We ran r2SCAN molecular dynamics on the recoil ejection of Cl from the surface of silicon (100)-(2×1) with coadsorbed OH and H (one of each per dimer, non-alternating along the row) after replacement of OH with chlorine to a coverage of 2.5 × 10¹⁴ atoms/cm² (Cl atom 0.16 Å below the topmost atom, with 1 Cl-Si bond to the surface, 5.048 eV recoil along the outward surface normal, 1.18 nm² cell, 0 K, single trajectory) and found that its largest force drawing Cl back toward the surface is 2.62 eV/Å, its chlorine height increase Δh at peak force is 0.59 Å, its angle between the flight direction and the surface normal as the Cl comes clear is 19 deg, its E_∥ of Cl as it clears the surface is 0.07 eV, its E_k(slab) when the Cl gets clear of the surface is 0.32 eV and its greatest atomic displacement in the substrate at the instant the recoiling Cl escapes is 0.43 Å.